First-principles data

DFT-r2SCAN gives Ca2Al2O5 (space group Ima2) a density of 3.50 g/cm³, an energy above competing phases of -2 meV/atom and a cohesive energy of 6.15 eV/atom. Experimentally, it has a density of 3480 kg/m³ (orthorhombic, prepared at 2500 MPa, X-ray density). DFT-r2SCAN gives U4NiSi3 (space group I4/mcm) a density of 12.34 g/cm³, a cohesive energy of 5.44 eV/atom and a states at Fermi level of 1.08 per eV per atom. r²SCAN+U gives Na$_2$CrCl$_4$ (space group Ibam) a density of 2.39 g/cm³ and an energy above competing phases of 86 meV/atom. r²SCAN+rVV10 predicts that CsAuClF2 (space group C2/m) has a density of 5.35 g/cm³ and an energy above competing phases of 45 meV/atom. r²SCAN+rVV10 gives RhVO4 (space group P21) a density of 6.02 g/cm³, an energy above competing phases of -49 meV/atom and a cohesive energy of 5.59 eV/atom. rev-vdW-DF2 gives Pb$_2$TeBr$_2$ (space group R$\bar{3}$m) a density of 6.63 g/cm³ and an energy above competing phases of 31 meV/atom. DFT-r2SCAN gives Sr$_2$LaAl$_2$NbO$_9$ (space group P$\bar{3}$m1) a density of 5.82 g/cm³, an energy above competing phases of 22 meV/atom and a cohesive energy of 6.49 eV/atom. DFT-r2SCAN predicts that Y$_2$Sc$_6$O$_3$ (space group I4/mmm) has a density of 4.09 g/cm³, an energy above competing phases of 209 meV/atom, a cohesive energy of 5.27 eV/atom and a states at Fermi level of 0.76 per eV per atom. DFT-r2SCAN gives Co$_2$Pt$_8$Si (space group P4/mmm) a density of 17.40 g/cm³ and a cohesive energy of 5.66 eV/atom. DFT-PBE gives Ti$_5$Te$_3$ (space group P6$_3$/mcm) a density of 6.72 g/cm³, an energy above competing phases of 195 meV/atom, a cohesive energy of 4.59 eV/atom and a states at Fermi level of 0.74 per eV per atom. r²SCAN+U predicts that Li$_2$MoF$_5$ (space group C2/m) has a density of 3.59 g/cm³ and an energy above competing phases of 82 meV/atom. r²SCAN+D4 predicts that V$_2$Pt$_3$ (space group Cmcm) has a density of 15.92 g/cm³.